Simulation summary

[BEEF-vdW on rev-vdW-DF2 geometries] bare (111) surface of Cu2O, ordered monolayer of the amine C12H27N (R-NH2 → RNH2*, R = dodecyl), packing density 3.23 molecules/nm², 1 per supercell (remark: not checked against measurements; a non-stoichiometric surface may be more stable; includes a rearrangement of the surface): SAM formation energy per molecule vs the unfunctionalized surface and gas-phase precursor (negative if exothermic) = -2.20 eV
[transition-state theory on RPBE//r2SCAN+rVV10] unpassivated Mo(110) surface, reaction MoCl4* → MoCl3* + Cl* (further dissociation; following MoCl5 → MoCl4* + Cl*; the grafted Mo is bonded to four Mo of the surface), 1.12 nm² simulation cell (remark: not checked against measurements): log10(k/s⁻¹) at 100 °C = 9.6, log10(k/s⁻¹) at 200 °C = 10.2, log10(k/s⁻¹) at 300 °C = 10.6, log10(k/s⁻¹) at 400 °C = 10.9
[r2SCAN+rVV10] Ru(0001) with 8.9×10¹⁴ F/cm² on its terrace, etch step *RuF3 + *F → RuF4(g) (the Ru is an adatom, and takes F from the terrace), in-plane supercell area: 1.01 nm2: ΔZPE from the path's initial state to the transition state = -0.01 eV
[r2SCAN meta-GGA] gallium mononitride (P63mc), WZ, (10-11)[-12-10] shear loading, other σ_ij = 0: interatomic distance of the most elongated Ga-N neighbor pair at 35% applied shear strain = 2.092 angstrom
[r2SCAN+rVV10] rearranged F-containing amorphous SiO2 after replacement of 0.7 O/nm² with 2 F each, in-plane supercell area: 1.45 nm2 (remark: one patch of a glass that a learned potential made): vacuum level offset between the modified and unmodified surfaces (modified minus unmodified), referenced to the bulk-like region of the slab = -0.01 eV
[LC-ωPBE-D3(BJ)/SMD//B3LYP-D4] aqueous cleavage of the Ti-N bond of Ti(NH2)3-NHTi(NH2)3 (a cluster model of a nitrogen-rich nitride of Ti) by HO2⁻ (keeping its O-O bond), extra explicit H2O: 3, etchant: 1 mol/L, pathway: direct, no adduct (remark: this method missed its lab check; includes the metal's uptake of water; the metal may hold too few waters; forms with a further bridge, which can be much lower, were left out): Gibbs free energy of the reactant complex relative to the separated reactants at 25 °C = -305.7 kJ mol⁻¹, transition-state free energy relative to infinitely separated reactants at 25 °C (Ti–O bond forms as Ti–N bond breaks) = -264.9 kJ mol⁻¹, G_rel of the product complex (25 °C, reference: infinitely separated reactants) = -341.4 kJ mol⁻¹
[r2SCAN ΔSCF on r2SCAN+rVV10 geometries] bare W(110), Cl atom (in Cl3Mo; bonded to Mo, and to W of the surface) of the adsorbed product of the step MoCl4* → MoCl3* + Cl* (earlier: MoCl5 dissociates at its bond to Cl), coverage 0.88 per nm² (remark: its lab check passed, but had no case like this; the product may have lower forms): Cl 2p3/2 binding energy (referenced to the Fermi level, calibrated to one measured line) = 198.87 eV
[HSE06 hybrid DFT] N dangling bond (backed by two Si) near the interface of SiO2 on Si3N4 (model 2), at a depth of 1.2 Å in amorphous Si3N4 from interface 2 (remark: one site in one model; this method missed its lab check; includes rebonding): vertical charge transition level above the VBM of amorphous Si3N4 (charge 0 → -1) = 2.82 eV, E_relax after vertical transition (0 → -1) = 1.26 eV, vertical charge transition level above the VBM of amorphous Si3N4 (charge -1 → 0) = -0.11 eV, E_relax after vertical transition (-1 → 0) = 1.67 eV, ΔQ between the relaxed geometries of charge states 0 and -1 = 4.9 amu^½ Å
[B2GP-PLYP-D3(BJ)//ωB97X-D3(BJ)] gas-phase dissociation ZrCp(OH)3 → Zr(OH)3 + Cp (remark: not checked against measurements): 0 K bond dissociation energy = 4.06 eV
[ωB97M-V/SMD//B3LYP-D4] TS2 for Si–N bond cleavage in Si(OH)3–NH2 (silicon nitride cluster model) by H2PO4⁻ in water, 3 further explicit waters, etchant at 1 mol/L, associative path; at this point: Si-N breaks: Si-N WBO (bond to leaving group) = 0.15, q_IAO(central Si) = 1.91 e, leaving N atom charge (IAO) = -0.83 e
[LAK on r2SCAN geometries] non-crystalline In–Ga–Zn oxide with [In]:[Ga]:[Zn] = 1:3:6, Ga atom (bonded to 4 O; 3.90 Å from the defect) at interstitial H (charge -1; as H on metal; nearest metals Zn at 1.7 Å, In at 1.8 Å, In at 2.7 Å, Zn at 3.3 Å and In at 3.4 Å) (remark: such values missed their lab check; a learned potential made the glass; usually not the lowest form at this charge; the sign means little, as η is near 1): ⁷¹Ga quadrupolar coupling constant C_Q = -24.3 MHz
[LAK on r2SCAN geometries] amorphous oxide of In and Ga in the atomic ratio 1:2, Ga atom (bonded to 4 O at 1.80 to 1.92 Å), melt-quench model no. 2, without defects (remark: such values missed their lab check; a learned potential made the glass): ⁷¹Ga quadrupolar coupling constant C_Q = -18.9 MHz
[PBE0-D3(BJ) on r2SCAN+rVV10 geometries] Al2O3 (amorphous), reaction Al-O + NH3 → Al-NH2 + H-O of one molecule with one Al-O bond, one bond selected for low E_TS, r = 1.83 Å, CN(attacked Al) = 5 O, CN(leaving O) = 3 Al, θ(Al–O–Al) = 118° and 148° relative to the bond (remark: barely checked against measurements; a learned potential made the glass; other bonds change too; probably about 0.2 eV too low, to judge by coupled cluster on molecules; the search is unsure in glasses with a metal; includes a lasting rearrangement of the glass): transition state energy E_TS (referenced to the free gas and pristine glass) = 0.27 eV
[rev-vdW-DF2] Al(CH3CH(CH2)CH3)2Cl/Al3Ti(110) (Al-terminated) (remark: some starts fell apart, so it may be short-lived): shortest bond from adsorbate Al to surface Al = 2.67 angstrom, shortest adsorbate-to-substrate Al–Ti bond distance = 2.85 angstrom, shortest adsorbate-to-substrate C–Al bond distance = 2.26 angstrom, shortest adsorbate-to-substrate Cl–Al bond distance = 2.36 angstrom, longest intra-adsorbate Al-C bond length = 2.23 angstrom, longest C-C bond length in the adsorbate = 1.54 angstrom
[r2SCAN+rVV10//rev-vdW-DF2] SiH2F(ads) → SiH2(ads) + F(ads) on Si-terminated NbSi2(10-12) (remark: the same calculation in rev-vdW-DF2 missed its lab check; the surface itself rearranges): forward barrier E_a,fwd, referenced to the adsorbed reactant = 0.41 eV
[r2SCAN meta-GGA] ZrO2:(Y,Nb) in the polar Pca2₁ phase, on 6.25% and 6.25% of cation sites respectively, (001) film, equibiaxial strain -2%, one SQS realization (Zr28Y2Nb2O64), lowest unconstrained path found for polarization switching in 32 f.u. (remark: not checked against measurements; the path passes a structure below both polar states): switching barrier E_b = 28.7 meV per formula unit
[TASK on r2SCAN+rVV10 geometries] shorted SrNbO3(001)/KNbO3(001)/SrNbO3(001) MFM stack (tetragonal P4mm ferroelectric, NbO2 electrode termination), 17 cation planes thick, ending in KO, cubic perovskite SrNbO3 strained to fit the film, abrupt single-domain model, polarity named as it started (remark: not checked against measurements; the film lost most of its polarization as it relaxed; sensitive to the k-mesh; carriers spilled into the film in r2SCAN+rVV10, so barriers and fields reflect a pinned band edge, not the interface; rough, as the potential in the film isn't linear): out-of-plane electric field E_z inside the film (negative if antiparallel to P) = 0.1 MV/cm
[CCSD(T)//PBE0-D3(BJ)] gas-phase reaction MoOCl4 + H2O → MoOCl3(OH) + HCl (remark: not checked against measurements): reaction enthalpy at 298 K = 4.8 kJ mol⁻¹
[harmonic transition-state theory on RPBE//rev-vdW-DF2] surface step AlH3Br* + ScBr2* → AlH2Br* + ScHBr2* on the Al/Sc-terminated (111) face of Al3Sc (remark: further bonds break past the saddle): log10 k_b (s⁻¹ per site, unit coverages) at 300 °C = 10.3
[r2SCAN with spin–orbit coupling + Boltzmann transport with a constant mean free path] YWC2 (Pnma), r2SCAN structure, axes b < a < c (remark: the same calculation in r2SCAN missed its lab check; the mean Hall coefficient's sign depends on the scattering that is assumed; so anisotropic that a polycrystal's value can lie far from the mean): single-band carrier concentration at 295 K from the absolute value of the mean R_H = 2.82 ×10²² cm⁻³, μ_H/λ at 295 K (mean free path λ in nm) = 0.969 cm² V⁻¹ s⁻¹
[r2SCAN+rVV10] amorphous Si3N4 with surface densities of 4.3 NH2 and 4.3 NH per nm², H2 adsorbed on a full inhibitor layer of methanesulfonic acid (bound by MeSO3H + NH2* → CH3SO3* + NH3; 3.4 per nm²), 1.16 nm² periodic slab model (remark: this method missed its lab check on layers' densities and losses; one patch of a glass that a learned potential made; the slab has a lower form): energy change on adsorption of the intact molecule (negative if bound) = -0.05 eV
[r2SCAN meta-GGA] Zn_Si substitutional defect at the (112) symmetric [1-10]-tilt grain boundary in C11b MoSi2, solute replacing Si at 2.8 Å from the GB plane, coverage of 1 atom per 0.82 nm² (remark: not checked against measurements): segregation energy relative to a substitutional site in bulk MoSi2 (negative = favorable segregation) = -0.15 eV
[DFT (PBEsol)] HfO2:(Lu,Ta) in the polar Pca2₁ phase, on 3.12% and 3.12% of cation sites respectively, relaxed lattice parameters and positions (zero stress), one Hf30LuTaO64 SQS, no configurational averaging (remark: not checked against measurements): one third of the trace of the optical dielectric tensor = 5.16
[PBE0-D3(BJ)//ωB97X-D3(BJ)] gaseous Ni(CO)3(PH3), name: tricarbonyl(phosphine)nickel (remark: not checked against measurements; the double hybrid and the other functionals disagree): vertical ionization energy = 7.96 eV, AIE = 7.48 eV
[transition-state theory on RPBE with r2SCAN+rVV10's prefactor] single Pt adatom on Pt(110)-(1×2), with missing rows (remark: the same calculation in r2SCAN+rVV10 missed its lab check on barriers): hopping rate per path in the easiest direction at 25 °C = 0.011 s⁻¹, hopping rate per path in the easiest direction at 100 °C = 8.8 s⁻¹, hopping rate per path in the easiest direction at 250 °C = 18000 s⁻¹, hopping rate per path in the easiest direction at 400 °C = 1.2e+06 s⁻¹
[scalar-relativistic LDA] neon–osmium neutral-atom pair in isolation, different orbitals for different spins, lowest state found (remark: unlike r2SCAN's): N↑ − N↓ at 1.8 Å separation = 2
[B2GP-PLYP-D3(BJ)//ωB97X-D3(BJ)] gas-phase dissociative electron attachment e⁻ + guan → (CH3)2CHNC(N(CH3)2)NC(CH3)2⁻ + H, parent molecule: the neutral radical of the N,N'-diisopropyl-2-dimethylamidoguanidinato ligand (remark: not checked against measurements): thermochemical threshold at 0 K = 1.31 eV
[rev-vdW-DF2] dissociation step *CH3CH → *CH3 + *CH on the (100) facet of CoSi terminated by both Co and Si (remark: this method missed its lab check): forward barrier E_a,fwd, referenced to the adsorbed reactant = 1.16 eV
[ωB97M-V without VV10//ωB97X-D3(BJ)] gaseous MoCpCl, name: chloro(cyclopentadienyl)molybdenum: μ = 3.39 D
[HISS] an O vacancy near the interface of amorphous Al2O3 on amorphous SiO2, 2.6 Å into the amorphous Al2O3 from interface 1, at a site bonded to 3 Al, Fermi level at the VBM of amorphous Al2O3, against O2 molecules (remark: one site in one model; not checked against measurements): formation energy for a defect charge of +1 = 1.56 eV, formation energy for a defect charge of 0 = 6.24 eV, formation energy for a defect charge of -1 = 13.07 eV
[rev-vdW-DF2] Mo(HN(CH3)2)(N(CH3)2)3N adsorbed on Mo/N-terminated β-Mo2N(001) (remark: some starts fell apart, so it may be short-lived): net adsorbate charge (Bader partitioning of the electron density) = -1.14 e, work function change upon adsorption at one adsorbate per 1.62 nm² = -1.29 eV, ω_max of the adsorbate (harmonic) = 3337 cm^-1
[r2SCAN meta-GGA] amorphous In-Zn oxide (In:Zn = 1:3), O atom (bonded to 4 Zn; 3.77 Å from the defect) at interstitial H (charge -1; as H on metal; nearest metals Zn at 1.7 Å, Zn at 1.8 Å, In at 2.7 Å, Zn at 2.7 Å and Zn at 2.9 Å) (remark: not checked against measurements; a learned potential made the glass; usually not the lowest form at this charge; without the cell's charged background, about 0.2 eV higher per unit of positive charge; with the core hole its sign may differ): O 1s binding energy shift without final-state effects, relative to the O average in the defect-free film = -0.64 eV, initial-state O 1s core-level shift (CLS) from the same atom's binding energy in the pristine structure = 0.05 eV